DFT results

At the r²SCAN level, the (010) facet of Ir₂Pt in Cmcm, #63 (film 11.6 angstroms in thickness) shows a mean distance to the nearest neighbour of 2.672 Å, a distance between the film's outermost nuclei of 9.635 Å and a shortest distance between two atoms of 2.626 Å.
According to r²SCAN+SOC, the neutral Ga(Ti) defect in Ga₅Ti₂ in P4/mbm, #127 (Ga-rich limit, 42-atom supercell) has a defect formation energy of 0.3 eV.
At the r²SCAN level, the (112̄0) facet of AuCoO₂ in R3̄m, #166 (film 7.2 angstroms in thickness) shows a surface energy of 1.4 J/m2.
According to GGA-PBEsol, the (101) facet of CoPSrZn in P4/nmm, #129 (film 10.6 angstroms in thickness) has a surface energy of 0.8 J/m2.
According to r²SCAN, the neutral V(Sb) defect (site 4 of 4) in As₃In₈PSb₄ in Pm, #6 (32-atom supercell) (remark: doubtful) has a net spin moment of the cell of 0.407 μB and a largest spin moment on one atom of 0.047 μB.
According to r²SCAN, SSc₅Se₄ in I4/m, #87 (remark: doubtful: the average over energy may be far from the value at the Fermi level itself, and can even change the other way) has a density of states within about 0.4 eV of the Fermi level of 0.487 states/eV per atom.
At the HSE level, CsLiO₄Se in F4̄3m, #216 (remark: doubtful) shows a hole mass (harmonic mean over directions) of 2.801 m_e.
At the GW (G0W0 from r²SCAN) level, delta′-SrSiO3 in P21/c shows a calculated widest gap near the Fermi level of 7.262 eV and a calculated gap between filled and empty levels of 7.262 eV.
At the LDA level, a (001)-cut slab of NiPd (approximately 9 Å thick, {311} in cubic notation, with platinum replacing the outermost palladium) shows a calculated band gap of 0.0 eV.
According to GGA-PBEsol, the As(Sn) defect (12-fold site) in Mn₃Se₂Sn₂ in R3̄m, #166 (substituted fraction x = 1/8) has a substitution energy of 0.6 eV.
At the optB86b-vdW level, Ni₄Sb₂Y in P4₂/mnm, #136 shows a density of states within about 0.4 eV of the Fermi level of 0.790 states/eV per atom.
According to GGA-PBEsol, CN₃SiTi₅ in Imm2, #44 has a volume of 11 Å³/atom.
According to MACE-MPA-0 (machine-learned potential), Cl₅Cs₂MoO in I4mm, #107 has a lowest optical phonon at the zone centre (negative if imaginary) of 21.04 cm⁻¹.
According to LAK, B₃Br₂ClO₉Sn₆ in R3, #146 has a mean electron mass of 0.83 m_e.
According to LDA, CdHgSe₃TeZn₂ in Cm, #8 (remark: doubtful: it includes the strain energy of another functional's geometry) has an energy of formation of -0.4 eV/atom.
According to GGA-PBEsol, W7Mo5 in C2/m has an elastic Debye temperature of 405.3 K.
According to r²SCAN, the neutral V(S) defect (site 2 of 7) in Mo₃NbS₇Se in Cm, #8 (24-atom supercell, elemental reference states) (remark: doubtful: it includes the strain energy of another functional's geometry) has a defect formation energy of 3.1 eV.
At the r²SCAN level, the (010) facet of Si₃Sn in Imm2, #44 (19.8 Å layer with hydrogen surface passivation) shows an electron affinity of 3.9 eV.
At the r²SCAN level, the Cd(Al) defect (site 1 of 3) in Al₄LaSc in Pmma, #51 (substituted fraction x = 1/16) shows a density of states within about 0.4 eV of the Fermi level of 0.549 states/eV per atom.
According to r²SCAN, Ga₂Sr₂Zn in C2/m, #12 (remark: without LO-TO splitting) has a top optical phonon of 180 cm-1.
According to r²SCAN, Zn substituting for Ga (4-fold site) in Ga3S4 in I41/amd (1 in 12) has a lattice constant a of 7.188 Å, a lattice constant c of 10.25 Å, a mean distance from the doped site to its 4 nearest neighbours of 2.341 Å and a change in volume per atom of -0.792 %.
According to r²SCAN, BaFe₂O₈P₂ in R3̄, #148 has a volume of 12 Å³/atom.
At the HSE level, Mg₅SSeTe₃ in Cm, #8 shows a volume of 30 Å³/atom.
At the HSE level, the (010) facet of C₂Sc₂V in C2/c, #15 (film 14.5 angstroms in thickness) shows a density of states within about 0.2 eV of the Fermi level of 0.446 states/eV per atom.
According to r²SCAN+rVV10, BrCdClO₂Pb₂ in P1̄, #2 has a hole mass (harmonic mean over directions) of 1.204 m_e and an energy of mixing from Pb2CdO2Cl2 and Pb2CdO2Br2 in the C2/m structure of 1.599 meV/atom.
At the r²SCAN level, the (001) facet of CuZr₈ in I4/mmm, #139 (film 8.4 angstroms in thickness) shows a surface energy of 1.5 J/m2.
According to GGA-PBEsol, a (0001)-cut slab of Mo₂Ta₅ (approximately 13 Å thick, {111} in cubic notation, with vanadium replacing the outermost tantalum) has a work function of 3.8 eV.
According to PET-OMat-S (machine-learned potential), AsCd₄Mg₄S₂Te₅ in P1, #1 (two dopants in close proximity) has an interaction energy of the pair (negative for attraction) of 0.276 eV.
At the AM05 level, BLaNPt in P4/nmm, #129 shows a density of states within about 0.4 eV of the Fermi level of 0.315 states/eV per atom.
According to r²SCAN, CoGa₂Ir in Fm3̄m, #225 has a lattice constant a of 5.927 Å.
At the r²SCAN level, ZrNiCuAl in F-43m shows a density of states within about 0.2 eV of the Fermi level of 0.421 states/eV per atom and a mean Fermi velocity of 3.895 10⁵ m/s.
At the r²SCAN level, the neutral V(Se) defect (site 2 of 2) in C₃OSe₄Y₈ in R3̄m, #166 (32-atom supercell) shows a mean outward shift of the defect site's first shell of neighbours of -0.022 Å and a largest shift of a host atom of 0.044 Å.